Computed values

With HSE06 on r²SCAN+rVV10 geometries, we obtain for NaCl-type AlN with 12.5% Mg and 12.5% Zr substitution on the cation sublattice (σ = 0, single SQS configuration, Al$_{36}$Mg$_6$Zr$_6$N$_{48}$) (remark: not checked against measurements) a ΔE$_v$ relative to wurtzite (anion alignment) of 0.07 eV and a LUMO level relative to the wurtzite phase's LUMO, aligned at the anions of -0.63 eV.

With HSE06 on r²SCAN+rVV10 geometries, we obtain for rock salt AlN with Mg on 37.5% of the cation sites and Mo on 12.5% of the cation sites (stress-free, one quasi-random Al24Mg18Mo6N48 cell) (remark: not checked against measurements; an electronic state is unsure) a ΔE$_v$ relative to wurtzite (anion alignment) of -0.35 eV and a LUMO level relative to the wurtzite phase's LUMO, aligned at the anions of 0.67 eV.

Calculations on In-Y codoped zincblende AlN with 16.7% and 16.7% of the cations replaced, respectively (σ = 0, single SQS configuration, Al$_{32}$In$_8$Y$_8$N$_{48}$) with HSE06 on r²SCAN+rVV10 geometries (remark: not checked against measurements) yield a ΔE$_v$ relative to wurtzite (anion alignment) of -0.11 eV and a LUMO level relative to the wurtzite phase's LUMO, aligned at the anions of -0.14 eV.

Calculations on rock salt ZnO with Sc on 8.33% of the cation sites and compensating vacancies on 4.17% of the cation sites (stress-free, one quasi-random Zn42Sc4O48 cell) with HSE06 on r²SCAN+rVV10 geometries (remark: not checked against measurements) yield a ΔE$_v$ relative to wurtzite (anion alignment) of 0.07 eV and a LUMO level relative to the wurtzite phase's LUMO, aligned at the anions of 0.32 eV.

With HSE06 on r²SCAN+rVV10 geometries, we obtain for NaCl-type AlN with 4.17% Sr and 4.17% Zr substitution on the cation sublattice (σ = 0, single SQS configuration, Al$_{44}$Sr$_2$Zr$_2$N$_{48}$) (remark: not checked against measurements) a ΔE$_v$ relative to wurtzite (anion alignment) of 0.37 eV and a LUMO level relative to the wurtzite phase's LUMO, aligned at the anions of -0.37 eV.

With HSE06 on r²SCAN+rVV10 geometries, we obtain for zinc blende Al0.67Sc0.33N with Ca on 2.08% of the cation sites and Si on 2.08% of the cation sites (stress-free, one quasi-random Al30Sc16SiCaN48 cell) (remark: not checked against measurements) a ΔE$_v$ relative to wurtzite (anion alignment) of 0.34 eV and a LUMO level relative to the wurtzite phase's LUMO, aligned at the anions of -0.85 eV.

With HSE06 on r²SCAN+rVV10 geometries, we obtain for layered hexagonal phase of GaN containing zinc at 12.5% and germanium at 12.5% of the cation sites, constrained to stay flat (σ = 0, single SQS configuration, Ga$_{36}$Zn$_6$Ge$_6$N$_{48}$) (remark: not checked against measurements) a ΔE$_v$ relative to wurtzite (anion alignment) of 0.19 eV and a LUMO level relative to the wurtzite phase's LUMO, aligned at the anions of -0.01 eV.

With HSE06 on r²SCAN+rVV10 geometries, we obtain for Sr-Sn codoped zincblende GaN with 12.5% and 12.5% of the cations replaced, respectively (σ = 0, single SQS configuration, Ga$_{36}$Sr$_6$Sn$_6$N$_{48}$) (remark: not checked against measurements) a ΔE$_v$ relative to wurtzite (anion alignment) of -0.26 eV and a LUMO level relative to the wurtzite phase's LUMO, aligned at the anions of -0.03 eV.

Calculations on layered hexagonal (held flat) Al0.67Sc0.33N with Mg on 8.33% of the cation sites and Si on 8.33% of the cation sites (stress-free, one quasi-random Al24Sc16Si4Mg4N48 cell) with HSE06 on r²SCAN+rVV10 geometries (remark: not checked against measurements) yield a ΔE$_v$ relative to wurtzite (anion alignment) of 0.79 eV and a LUMO level relative to the wurtzite phase's LUMO, aligned at the anions of -0.33 eV.

With HSE06 on r²SCAN+rVV10 geometries, we obtain for zinc-blende-type ZnO alloyed with La, with cation-site fractions of 8.33% La and 4.17% compensating vacancies (σ = 0, single SQS configuration, Zn$_{42}$La$_4$O$_{48}$) (remark: not checked against measurements) a ΔE$_v$ relative to wurtzite (anion alignment) of 0.02 eV and a LUMO level relative to the wurtzite phase's LUMO, aligned at the anions of -0.07 eV.

Calculations on rock salt GaN with Be on 12.5% of the cation sites and Sn on 12.5% of the cation sites (stress-free, one quasi-random Ga36Be6Sn6N48 cell) with HSE06 on r²SCAN+rVV10 geometries (remark: not checked against measurements) yield a ΔE$_v$ relative to wurtzite (anion alignment) of -0.23 eV and a LUMO level relative to the wurtzite phase's LUMO, aligned at the anions of -0.25 eV.

Calculations on NaCl-type Al$_{0.67}$Sc$_{0.33}$N with 4.17% Mg and 4.17% Ti substitution on the cation sublattice (σ = 0, single SQS configuration, Al$_{28}$Sc$_{16}$Ti$_2$Mg$_2$N$_{48}$) with HSE06 on r²SCAN+rVV10 geometries (remark: not checked against measurements) yield a ΔE$_v$ relative to wurtzite (anion alignment) of 1.06 eV and a LUMO level relative to the wurtzite phase's LUMO, aligned at the anions of -0.57 eV.

With HSE06 on r²SCAN+rVV10 geometries, we obtain for NaCl-type GaN with 6.25% Zn and 2.08% W substitution on the cation sublattice (σ = 0, single SQS configuration, Ga$_{44}$Zn$_3$WN$_{48}$) (remark: not checked against measurements) a ΔE$_v$ relative to wurtzite (anion alignment) of -0.09 eV and a LUMO level relative to the wurtzite phase's LUMO, aligned at the anions of -0.59 eV.